Simulation summary

BEEF-vdW on rescaled rev-vdW-DF2 geometries predicts that O diffusion into the Si/Ti-terminated TiSi(210) surface (axes b < c < a, the most weakly bound atom of an adsorbed layer of 10.3 O atoms/nm² (10 per cell), with the others left on the surface, from its most stable site on the surface to that up to 2.15 Å deep) (remark: not checked against measurements) has an overall electronic energy barrier (w/o ZPVE) of 0.65 eV. DD-PBE0 on HSE06 geometries predicts that a Cr-for-Al substitution in w-aluminum nitride (charge 0, spin 3/2, about Cs symmetry, nucleus: Al with 4 N at 1.89 to 1.90 Å, 3.13 Å from the atom with the most spin) (remark: the isotropic part lacks core polarization) has a ²⁷Al isotropic hyperfine coupling constant of 4.10 MHz and a ²⁷Al anisotropic hyperfine constant b (A∥ = a + 2b) of 0.69 MHz. r2SCAN+rVV10 predicts that a free-standing (111) film of 6 cation layers cut from polar orthorhombic (Pca21) ZrO2 (polar axis c, with 1 × (OH⁻ added on the positive face and H⁺ added on the negative face), doped with 2 La for Zr and 1 O vacancy per 46 Å² cell, dopants in the outermost cation layer at the polarization's positive face) (remark: not checked against measurements; sensitive to the arrangement of H; the k-mesh can miss a band edge) has an ionisation energy of the positively polarised face of 5.54 eV, an ionisation energy at the polarisation's negative face of 6.30 eV, a P+ surface electron affinity of 1.24 eV, an EA (negative polar face) of 2.01 eV and a calculated energy gap (counting any surface states) of 4.30 eV. r2SCAN+rVV10 gives the reaction O-H* + SnMe(NMe2)3 → O-SnMe(NMe2)2* + HNMe2 (first ligand exchange) on hydroxylated α-phase Al2O3(0001) at 15.3 bridging OH per nm² (periodic cell with a 1.37 nm² cross section) (remark: other bonds change too) a final-state Sn–O bond length (new bond) of 1.95 angstrom. LAK on r2SCAN geometries gives the F-43m phase of GaSb with Be-for-Ga substitution at 6.25% of the Ga positions (doping level 1.1×10²¹ cm⁻³) (non-SOC calculation, ordered array of charge-neutral dopants, undoped r2SCAN+rVV10 cell parameters) (remark: the same calculation in HSE06 missed its lab check) a calculated shift in bandgap energy from the undoped to the doped crystal (host-like band edges) of 0.061 eV. HSE06 + transition-state theory with a kT/h prefactor gives a Ga dangling bond (backed by three As) near the interface of HfO2 on GaAs(110) (1.0 Å into the GaAs from interface 1, the upper (110) face of GaAs against HfO2, total charge 0, reaction: Ga-H → bare Ga + H in a nearby bond) (remark: one path at one site in one model; the bonds that change differ from those named; not checked against measurements) a log10 of the ZPE-corrected forward rate constant in s⁻¹ at 125 °C of -9.2, a log10 of the ZPE-corrected forward rate constant in s⁻¹ at 400 °C of 0.0, a common logarithm of the zero-point-corrected back-reaction rate in s⁻¹ at 125 °C of 5.6 and a common logarithm of the zero-point-corrected back-reaction rate in s⁻¹ at 400 °C of 8.8. r2SCAN+rVV10 predicts that Hf0.5Zr0.5O2 in the antipolar Pbca structure, dual-substituted on the cation sublattice with 6.25% Ca and 12.5% Ta (relaxed lattice parameters and positions (zero stress), one Hf13Zr13Ta4Ca2O64 SQS, no configurational averaging) has an effective CN of Ta of 6.6, an average bond length of Ta of 2.045 angstrom, an effective CN of Hf of 6.8, an average bond length of Hf of 2.133 angstrom, an effective CN of Zr of 6.7 and an average bond length of Zr of 2.143 angstrom. HSE06-D3(BJ)//r2SCAN+rVV10 gives a neutral In atom on Ge's site in H/Ge(110) (1.36 nm² slab cell) (remark: r2SCAN+rVV10 missed its lab check) a segregation energy from the 6th layer to the outermost layer, negative when segregation is favoured of 0.18 eV, an energy change on moving the atom from the sixth layer to the second layer of -0.01 eV, an E(layer 3) − E(layer 6) of 0.02 eV, a segregation energy from layer 6 to layer 4, negative if favorable of -0.02 eV and a ΔE_seg (6th layer → top layer, H from the top-layer site lost as ½ H2(g)), negative when favorable of -0.37 eV. optB86b-vdW on r2SCAN geometries gives vanadium diffusion via vacancies in Nb2N (diniobium nitride) in P-31m (substitutional on the Nb site, paired with a Nb vacancy, chemical potentials limited by the elemental phases or spontaneous vacancy formation, competing compounds neglected) (remark: the same calculation in r2SCAN missed its lab check; diffusion in real samples may be far faster) a diffusion activation energy at the equilibrium vacancy concentration under Nb-rich conditions of 5.90 eV and a diffusion activation energy at the equilibrium vacancy concentration under N-rich conditions of 4.32 eV. GGA-PBEsol gives the band of the Hf-Cl stretch of Cl bonded to Hf (one mode per cell) at the reacting site after the step HfCl4 → HfCl3* + Cl* on clean (-111) facet of m-ZrO2 (lateral cell size 1.3 nm²) (remark: such values missed their lab check in r2SCAN+rVV10; the product may have lower forms; less sure, as it couples to atoms that were held) a harmonic wavenumber of 388 cm-1. G0W0@ωB97X-D3(BJ)//ωB97X-D3(BJ) predicts that gaseous CH2(SiMe3)2 (name: bis(trimethylsilyl)methane) has an EB of occupied level 1 (numbered from the HOMO, degenerate levels grouped) of 10.0 eV, an EB of occupied level 2 (numbered from the HOMO, degenerate levels grouped) of 10.4 eV, an EB of occupied level 3 (numbered from the HOMO, degenerate levels grouped) of 10.7 eV, an EB of occupied level 4 (numbered from the HOMO, degenerate levels grouped) of 10.9 eV, an EB of occupied level 5 (numbered from the HOMO, degenerate levels grouped) of 11.7 eV and an EB of occupied level 6 (numbered from the HOMO, degenerate levels grouped) of 13.4 eV. r2SCAN+rVV10 predicts that the band of the rock of CH3 bonded to N (mixed with the antisymmetric deformation of CH3 bonded to N; the highest in wavenumber of 3 such; 3 modes per cell) at the reacting site after the step O-H* + Hf(NMe2)4 → O-Hf(NMe2)3* + HNMe2 on Si0.5Ge0.5(100), dimers OH-terminated on Si and H-terminated on Ge, alternating sides along the row (lateral cell size 1.2 nm²) (remark: one random arrangement of the alloy; the product may have lower forms) has a relative weight of the specified vibration in the band of 60 %.